Calculated properties

When Rb5RhSeO2 (P4/mmm) is calculated with LDA, the largest spin moment on one atom is 1.283 μB.
When the (010) surface of Mn2GeO4 (Pbam) (9.3 Å film) is calculated with PBEsol (remark: not the ground state; doubtful: the result may have an error that comes from the set-up or the analysis), the largest spin moment on one atom is 4.171 μB.
When Rh2O3(II)-type Fe2O3 is calculated with HSE06, the largest spin moment on one atom is 4.181 μB. Experimentally, Fe2O3 (α, corundum, R-3c) has an ordered moment of 5 μB (for Fe, approximate, neutron diffraction).
We ran LDA+U on magnesium lead manganese oxide (Mg2PbMnO6) (R3) and found that its largest spin moment on one atom is 3.013 μB.
We ran PBEsol on the (001) CrAsTe surface (P2_13) (6.3 Å thick) and found that its largest spin moment on one atom is 2.828 μB.
When Sn substituting for As in AsNbO4 (P-1) (1 in 6) is calculated with r2SCAN+rVV10 (remark: doubtful), the largest spin moment on one atom is 0.136 μB.
When the point defect Cd_Mn in strontium manganese nitride (Sr3MnN3) (Cmcm) (on 1 of 4 sublattice sites) is calculated with r²SCAN, the largest spin moment on one atom is 1.474 μB.
We ran TM on lanthanum iron garnet (La3Fe5O12) and found that its largest spin moment on one atom is 3.716 μB.
We ran PBEsol on a (100) surface slab of copper niobium oxide (CuNb2O6) (film thickness ~11 Å, plane indexed on the ordered lattice, Se replacing the outermost O atoms) (remark: doubtful) and found that its largest spin moment on one atom is 0.425 μB.
When PbRuTeO6 (P312) is calculated with LDA, the largest spin moment on one atom is 1.355 μB.
We ran HSE06 on the (100) surface of NaCoF3 (Pnma) (5.6 Å film) (remark: not the ground state) and found that its largest spin moment on one atom is 2.666 μB.
When P substituting for O in K2H6PbO6 (R-3) (1 in 24) is calculated with r²SCAN (remark: doubtful: two programs disagree under PBEsol), the largest spin moment on one atom is 0.132 μB.
When the (001) surface of Fe2Pd5 (C2/c) (3.5 Å film) is calculated with HSE06 (remark: doubtful: the result may have an error that comes from the set-up or the analysis), the largest spin moment on one atom is 3.552 μB.
We ran TM on barium nickel oxide (Ba3NiO4) (R-3c) and found that its largest spin moment on one atom is 1.316 μB.
When Fe3H4O2F8 (C2/m) is calculated with HISS (remark: not the ground state), the largest spin moment on one atom is 4.348 μB.
When the point defect Nb_Si (site 2 of 4) in SiO2 (P1) (5% Nb-doped) is calculated with PBEsol (remark: doubtful: differences from other cells or methods may come from unequal k-meshes, smearings or other settings), the largest spin moment on one atom is 0.429 μB.